{"formula": "monoclinic CuV3O9", "sg": "C2/c, monoclinic", "xc": "DFT (r2SCAN)", "magnetic moment [μB per atom]": 0.00}